{"formula": "Ga₂Co₃Mn₃", "sg": "#166", "case": "(0001) in-plane biaxial strain of +2.4%, no out-of-plane cell relaxation", "xc": "PBE", "remark": "doubtful", "computed VBM–CBM gap [eV]": 0.0}
{"formula": "H₂TeO₄ (metatelluric acid)", "sg": "#19", "case": "ε_biax = -0.75% in the (001) plane", "xc": "PBE0@PBE", "computed VBM–CBM gap [eV]": 4.3}
{"formula": "Al₂GaInN₄", "sg": "#6", "case": "sheared by +3% between the [001] and [010] axes", "xc": "HSE06@PBE", "computed VBM–CBM gap [eV]": 2.7}
{"formula": "delafossite TaAgN₂", "case": "ε_biax = +1% in the (112̄0) plane", "xc": "SCAN", "computed VBM–CBM gap [eV]": 1.0}